{"formula": "gas-phase ion-pair formation e⁻ + HfMe(NMe2) → HfMe⁺ + NMe2⁻ + e⁻", "xc": "ωB97M-V//ωB97X-D3(BJ)", "remark": "not checked against measurements; the spin-orbit correction may lower a closed shell slightly too much; spin-contaminated", "0 K thermochemical threshold energy [eV]": 9.83}
{"formula": "dissociative electron capture by GeCl(OH)₂ in the gas phase giving GeCl(OH) + OH⁻", "xc": "r²SCAN-D4//ωB97X-D3(BJ)", "remark": "not checked against measurements", "0 K thermochemical threshold energy [eV]": 0.59}
{"formula": "the gas-phase dissociative electron attachment e⁻ + TeO2F2 → TeO2F + F⁻", "xc": "ωB97M-V//ωB97X-D3(BJ)", "remark": "not checked against measurements; unsure, as CCSD(T) disagrees", "0 K thermochemical threshold energy [eV]": 0.00}
{"formula": "gas-phase dissociative electron attachment e⁻ + AsH2(iPr) → AsH(iPr) + H⁻", "xc": "PBE0-D3(BJ)//ωB97X-D3(BJ)", "remark": "not checked against measurements", "0 K thermochemical threshold energy [eV]": 2.41}
{"formula": "gas-phase ion-pair formation e⁻ + Mo(CO)2(CNMe) → Mo(CO)(CNMe)⁻ + CO⁺ + e⁻", "case": "CNMe: methyl isocyanide", "xc": "r²SCAN-D4//ωB97X-D3(BJ)", "remark": "not checked against measurements", "0 K thermochemical threshold energy [eV]": 15.35}
{"formula": "the gas-phase ion-pair formation e⁻ + Ru(Me-amd)(CO)2 → Ru(Me-amd)(CO)⁻ + CO⁺ + e⁻", "case": "Me-amd: N,N'-dimethylacetamidinato", "xc": "r²SCAN-D4//ωB97X-D3(BJ)", "remark": "not checked against measurements", "0 K thermochemical threshold energy [eV]": 15.33}
{"formula": "electron ionization of gaseous IrI(CO) with neutral loss of IrI to leave CO⁺ and 2 free electrons", "xc": "CCSD(T)//ωB97X-D3(BJ)", "remark": "not checked against measurements; a ground state's spin is unsure", "0 K thermochemical threshold energy [eV]": 16.32}
{"formula": "the gas-phase ion-pair formation e⁻ + SiF3(SH) → SiF3⁺ + SH⁻ + e⁻", "xc": "r²SCAN-D4//ωB97X-D3(BJ)", "remark": "not checked against measurements", "0 K thermochemical threshold energy [eV]": 11.01}